Task: estimate the r2SCAN+rVV10 shifted to the HSE06 gap result for triclinic C5H7N3OS2 in P-1.
Answer: photon energy at which the direct absorption coefficient reaches 1 μm⁻¹ 3.86 eV, calculated absorption onset energy minus bandgap 0.12 eV, photon energy at which the direct absorption coefficient reaches 10 μm⁻¹ 4.01 eV, linear absorption coefficient (direct transitions, 589 nm) 0.00 per μm and theoretical maximum power conversion efficiency of a 0.5 μm thick solar cell from direct absorption 0.1 %

Q: What does r2SCAN+rVV10 shifted to the HSE06 gap give for SrAg2RuCl8 in P-1?
A: The calculated absorption onset energy minus bandgap is 0.04 eV, the photon energy at which the direct absorption coefficient reaches 10 μm⁻¹ is 1.26 eV, the linear absorption coefficient (direct transitions, 589 nm) is 8.9 per μm and the theoretical maximum power conversion efficiency of a 0.5 μm thick solar cell from direct absorption is 32.0 %.

Q: What does r²SCAN give for rhombohedral Ba4Au3 in R-3m?
A: The optical absorption per unit volume of a small spherical particle in water between 400 and 700 nm is 43 μm²/μm³ and the optical absorption per unit volume of a small spherical particle in water between 700 and 1350 nm is 9.4 μm²/μm³.

Q: What does r²SCAN give for Tl2Mg(SeO4)2·6H2O in P21/c?
A: The CB effective mass m_e* at 24° from the a* direction is 0.88 m0, the electron effective mass at 5° from [10−1] is 1.0 m0 and the electron mass parallel to the b-axis is 2.6 m0.